First-principles data

polar orthorhombic HfO2 in Pca21, V_O center, O sublattice position coordinated by 4 Hf atoms, mean separation 2.18 Å, total spin magnetization 1 μB (charge state -1), 0 μB (charge state -2) / DD-r2SCAN (remark: such barriers missed their lab check, and real ones can be far lower) / classical barrier for electron capture at charge state -1 (configuration-coordinate diagram): 0.01 eV / ΔE_b for e⁻ capture (Marcus), initial charge state -1: 0.00 eV